{"compound": "Ta2RbNaS4", "space_group": "P-3m1", "method": "WC", "remark": "doubtful: it includes the strain energy of another functional's geometry", "E_f [eV per atom]": -1.22}
{"compound": "ordered Ti0.75Zr0.25Ru", "space_group": "Pmmm", "method": "PET-MAD-S 1.6 (machine-learned potential)", "E_f [eV per atom]": -0.79}
{"compound": "Sc3In2GaN6", "space_group": "P-3m1", "method": "PET-OMAD-S (machine-learned potential)", "E_f [eV per atom]": -0.98}
{"compound": "Mg2ZnTe3", "space_group": "P-3m1", "method": "DFT (r2SCAN)", "E_f [eV per atom]": -0.70}
{"compound": "Mo2HfSiC4", "space_group": "P3m1", "method": "hybrid DFT (HSE06)", "remark": "doubtful: it includes the strain energy of another functional's geometry", "E_f [eV per atom]": 0.21}
{"compound": "CdZn3Pd3Ba3Si2", "space_group": "Cm", "method": "hybrid DFT (HSE06)", "E_f [eV per atom]": -0.51}
{"compound": "NiAuS2", "space_group": "R-3m", "method": "hybrid DFT (HSE06)", "E_f [eV per atom]": -0.22}
{"compound": "IrGe2", "space_group": "Pnnm", "method": "DFT-PBEsol", "E_f [eV per atom]": -0.26}
{"compound": "GaZn2AuSr", "space_group": "Imm2", "method": "DFT (r2SCAN)", "E_f [eV per atom]": -0.46}
{"compound": "FePTe", "space_group": "P21/c", "method": "DFT (r2SCAN)", "E_f [eV per atom]": -0.23}
{"compound": "InGa2Te2", "space_group": "R3m", "method": "hybrid DFT (HSE06)", "E_f [eV per atom]": -0.22}
{"compound": "AuFeSr2P2", "space_group": "P-6m2", "method": "DFT (r2SCAN)", "remark": "not the ground state; doubtful", "E_f [eV per atom]": -0.80}